{"compound": "Sc3Pd2Al3Si", "space_group": "P31m", "system": "Au dopant on a Pd site, 1 in 12", "method": "MACE-MPA-0 (machine-learned potential)", "ΔE_sub [eV]": 0.14}
{"compound": "Ag7Cu2", "space_group": "P-3m1", "system": "(10-10) surface plane, 9.8 Å film", "method": "HSE06", "electronic DOS in a window of about ±0.2 eV centered on the Fermi energy [states/eV per atom]": 0.243}
{"compound": "Hf2ZrS4Se2", "space_group": "Cm", "system": "nanosheet, 1 layer", "method": "HISS+SOC", "valence band maximum below the vacuum level [eV]": 6.79}
{"compound": "FeCoAl12", "space_group": "Amm2", "system": "neutral Co-on-Al antisite (next to 10 Al and 1 Fe), 28-atom cell, from the pure elements", "method": "r2SCAN", "formation enthalpy [eV]": -0.99}